DFT results

1. substitutional Gd on the Al site at the 180° domain wall lying in the (112̄0) plane of wurtzite AlN, armchair polarity-inversion boundary, defect charge 0, one per 107 Å² of interface, migration without kinks or bulging: r²SCAN on r²SCAN+rVV10 geometries (remark: not checked against measurements) barrier for the wall to step through the defect (easier direction) 1.866 eV, barrier for the wall to step through the defect (harder direction) 1.866 eV, highest overall climb for the wall to pass the defect (easier direction) 2.202 eV, highest overall climb for the wall to pass the defect (harder direction) 2.202 eV, barrier for the same area of wall without the defect 2.048 eV